Simulation summary

| Crystal | Space group | Case | Functional | Remark | Result |
|---|---|---|---|---|---|
| WO₂Cl₂(ads) on Si-terminated t-WSi₂(112) (W precoverage = 18.5 nm⁻²) | - | slab area 1.24 × 10⁻¹⁴ cm² per cell | rev-vdW-DF2 | the surface itself rearranges; an adsorbed state may be short-lived; it may split as it lands; the layer is metastable | adsorbate net charge from Bader charge analysis -1.75 e; adsorption-induced work function change 0.27 eV; harmonic ν_max of the adsorbate 623 cm^-1 |
| monoclinic hafnium(IV) oxide | No. 14 | complex of sulfur substituting for oxygen and nitrogen substituting for oxygen, charge 0, spin 1/2, on the O site with 4 Hf at a mean 2.20 Å and the O site with 3 Hf at a mean 2.08 Å, about C1 symmetry, nucleus: O with 3 Hf at 2.02 to 2.23 Å, 4.86 Å from the atom with the most spin | DD-PBE0 on HSE06 geometries | this charge is never the stable one | isotropic part of the ¹⁷O hyperfine tensor -6.10 MHz; electron–nuclear dipolar coupling constant T for ¹⁷O (A∥ = A_iso + 2T) -4.37 MHz; ¹⁷O quadrupole coupling constant 0.93 MHz; N↑ − N↓ in the atom's Voronoi cell 0.027 electrons |